Al [Fm-3m], Nb on Al's site at the intrinsic stacking fault on (111), relative to its site in the bulk / PBEsol on rescaled r2SCAN geometries (VASP) (remark: not checked against measurements; the reference site may not be converged) / site energy at 1.2 Å from the fault center (hexagonal stacking): -0.064 eV / E$_{site}$ at d = 3.5 Å from the fault center (cubic layer): 0.029 eV
decomposition of adsorbed SiCl$_3$N(C(CH$_3$)(NCH$_3$))(CH$_3$) to adsorbed SiCl$_2$N(C(CH$_3$)(NCH$_3$))(CH$_3$) and an adsorbed chlorine atom on the silicon-terminated (111) surface of NiSi$_2$ / optB88-vdW//rev-vdW-DF2 (remark: not checked against measurements; a lower, chelated state may have been missed) / ΔE of reaction with adsorbates at infinite separation: -1.22 eV
dissociative electron attachment to gas-phase MoH$_2$ yielding MoH⁻ + H / CCSD(T)//ωB97X-D3(BJ) (remark: not checked against measurements; a ground state's spin is unsure; spin-contaminated) / thermodynamic energy threshold E$_{thr}$ at 0 K: 1.81 eV
amorphous HfO$_2$ with 6.7 OH/nm², reaction O-H* + Hf(NMe2)4 → O-Hf(NMe2)3* + HNMe2 (Hf(NMe2)4 = tetrakis(dimethylamido)hafnium) at a full inhibitor layer of butanethiol (bound by BuSH + OH* → C4H9S* + H2O; 3.3 per nm²), 1.19 nm² surface unit cell, gas-phase pressure of 10 Pa / transition-state theory on r2SCAN+rVV10 (remark: not checked against measurements; no saddle was found; one patch of a glass that a learned potential made; the products lie above the transition state; with estimated vibrations) / log10 of the reaction probability per impingement at T = 250 °C: -5.7
As vacancy near the Al$_2$O$_3$/cation-terminated In$_{0.5}$Ga$_{0.5}$As(001) interface, within the In$_{0.5}$Ga$_{0.5}$As layer, 4.8 Å from its lower (001) face (cation-terminated) adjoining Al$_2$O$_3$ at interface 2, first shell 2 Ga + 2 In / HSE06 (remark: one site in one model) / net magnetic moment (spin only) in charge state -2: 1 Bohr magnetons / min. Ga-In distance across vacancy (charge state -2): 2.72 angstrom / largest atomic Hirshfeld spin population, on Ga, charge state -2: 0.17 Bohr magnetons
Ru at the Σ3 (112)[1-10] twin (coherent, symmetric tilt) in bcc Mo, solute concentration per unit boundary area: 1.37 nm⁻² / r²SCAN (remark: this method missed its lab check) / segregation energy at the most favorable segregation site, referenced to the lowest-energy bulk Mo site (negative means segregation is favorable): -0.43 eV
native oxide of Co metal (wurtzite CoO(0001) model, 5.7 bridging OH groups per nm²), 3-hexyne adsorbed, surface cell area 1.40 nm² / r2SCAN+rVV10 / shortest adsorbate–surface H–Co distance (H of the adsorbate, Co of the surface): 2.58 angstrom / net Bader charge on the adsorbed molecule: -0.02 e
gas-phase reaction TaF4(NEt2) → TaF4 + NEt2 / PBE0-D3(BJ) / d(Ta-N) to the leaving ligand in the reactant: 1.915 angstrom / total Wiberg-Mayer bond order to the leaving ligand: 1.17 / reciprocal of the compliance constant of the bond that breaks: 409 N/m / q$_{Bader}$(LG), reactant (LG = leaving group): -0.35 e / electronic dissociation energy with fragments kept at their geometries in the reactant: 438 kJ mol⁻¹
interstitial metal atom, Mg, in a-SiN:H with hydrogen concentration of 20 at.%, total cell charge 0, mean over cells of the lowest-energy site / r2SCAN+rVV10 on r2SCAN geometries (remark: not checked against measurements; the glass is a bond-switching model; the guest binds to a flaw of the glass in some cells) / dissolution energy relative to bulk Mg: -1.03 eV / solution energy relative to an isolated Mg atom: -2.84 eV
amorphous In-Ga-Zn oxide (In:Ga:Zn = 10:1:1), O atom (of a hydroxyl; neighbours Zn at 2.13 Å (which has 5 O), In at 2.20 Å (6 O), In at 2.28 Å (5 O); H at 1.003 Å; 1.0 Å from the defect) at interstitial H (charge +1; as a hydroxyl; nearest metals Zn at 2.4 Å, In at 2.6 Å, Ga at 2.6 Å, In at 2.7 Å and In at 2.8 Å) / LAK on r2SCAN geometries (remark: such values missed their lab check; a learned potential made the glass) / nuclear quadrupole coupling constant C_Q of ¹⁷O: -3.99 MHz / asymmetry η$_Q$ of the quadrupole coupling tensor: 0.56
Si (silicon) [Fd-3m, No. 227], Fe substituting for Si at an undissociated screw dislocation, Burgers vector 1/2⟨110⟩, line along ⟨110⟩, core structure: glide set, reconstructed with a double period, one defect per 15.4 Å of line / HSE06 on r2SCAN geometries (remark: the same calculation in r2SCAN missed its lab check) / defect–dislocation interaction energy, attraction counted as positive, Fermi energy 0.22 eV above the valence band edge: 1.47 eV / defect–dislocation interaction energy, attraction counted as positive, Fermi energy 0.95 eV above the valence band edge: 1.07 eV
reaction TaCl$_3$(OH)(g) + e⁻ → TaCl$_3$⁺(g) + OH(g) + 2e⁻ / CCSD(T)//ωB97X-D3(BJ) (remark: not checked against measurements) / thermodynamic energy threshold E$_{thr}$ at 0 K: 12.42 eV